| Compound | Symmetry | Case | Theory | Result |
|---|---|---|---|---|
| zinc-blende SiGe(110) slab | - | 9.9 Å thick hydrogen-passivated film | PBE | conduction band minimum below the vacuum level 3.44 eV |
| Ta7NbC2N2 | Pm, no. 6 | - | LDA | mean density of states in a window of roughly ±0.4 eV centred on EF 0.371 states/eV per atom |